[RPBE] TiCu2Al [P4/mmm]: E_form = -0.18 eV per atom
[MACE-MPA-0 (machine-learned potential)] Ga12P6BiSb4As [Cm]: E_form = -0.22 eV per atom
[DFT (PBEsol)] TiSi3O8 [Cmmm]: E_form = -2.84 eV per atom
[DFT (PBEsol)] GaAl2N3 [P3m1]: E_form = -1.17 eV per atom